Ta3Sn in Pm-3n, cubic by HSE06 => average DOS within approximately ±0.2 eV of the Fermi level 0.818 states/eV per atom
Sc2C in P-3m1, trigonal, -1% biaxial strain in the (0001) plane by HSE06 => average DOS within approximately ±0.2 eV of the Fermi level 0.513 states/eV per atom, mean Fermi speed 2.736 10⁵ m/s, E_strained − E_unstrained 2.987 meV atom⁻¹, half-trace of the in-plane stress tensor (compression negative) -2.744 GPa
ZrAgIn2 in P4/mmm, tetragonal by WC => average DOS within approximately ±0.2 eV of the Fermi level 0.386 states/eV per atom, mean Fermi speed 5.786 10⁵ m/s
ZrMoZn6 in P4/mmm, tetragonal by r2SCAN+rVV10 => average DOS within approximately ±0.2 eV of the Fermi level 0.599 states/eV per atom
SrCo2O3 in Cmmm, orthorhombic by PBEsol+SOC => average DOS within approximately ±0.2 eV of the Fermi level 0.932 states/eV per atom, largest magnitude of the atomic orbital moment μL 0.127 μ_B
211 MAX phase Ta2AlC, -1% biaxial strain in the (11-20) plane by PBEsol => average DOS within approximately ±0.2 eV of the Fermi level 0.334 states/eV per atom, E_strained − E_unstrained 3.673 meV atom⁻¹, half-trace of the in-plane stress tensor (compression negative) -4.081 GPa
Sc3PdNi2 in P4/mmm, tetragonal by vdW-DF3-opt2 => average DOS within approximately ±0.2 eV of the Fermi level 0.615 states/eV per atom
Ni2Al in I4/mmm, tetragonal by r2SCAN => average DOS within approximately ±0.2 eV of the Fermi level 0.624 states/eV per atom, mean Fermi speed 3.877 10⁵ m/s, direction-averaged Drude plasma frequency 5.860 eV, bare in-plane plasma frequency ωp,ab 5.742 eV, bare c-axis plasma frequency ωp,c 6.089 eV, mean ρ0 × λ over crystal directions 7.019 10⁻¹⁶ Ω m²